{"formula": "B₄N₂PAs", "sg": "P3m1, No. 156", "case": "at p = 12 GPa", "xc": "HISS", "remark": "doubtful", "theoretical bandgap energy [eV]": 0.3}
{"formula": "Ta₃FeRh₂", "sg": "P4/mmm, No. 123", "case": "in the Hf₃FeRh₂ lattice", "xc": "PBEsol+DMFT", "long-time d-shell moment in the paramagnet (maximum over sites) [μB]": 1.297, "largest instantaneous d-shell magnetic moment [μB]": 2.052, "quasiparticle mass enhancement factor m*/mb": 1.942}
{"formula": "Pd3TeSe5", "sg": "R3", "xc": "MACE-MPA-0 (machine-learned potential)", "formation energy per atom [eV per atom]": -0.3}
{"formula": "Sc₂HfPd", "sg": "P4/mmm, No. 123", "case": "in the Sc₂HfCu lattice", "xc": "PBEsol", "density of electronic states g(E) within roughly 0.2 eV on either side of the Fermi level [states/eV per atom]": 1.179, "mean Fermi speed [10⁵ m/s]": 2.758, "direction-averaged Drude plasma frequency [eV]": 4.395, "in-plane Drude plasma frequency [eV]": 4.689, "ħω_p,c [eV]": 3.739, "mean ρ0 × λ over crystal directions [10⁻¹⁶ Ω m²]": 9.404}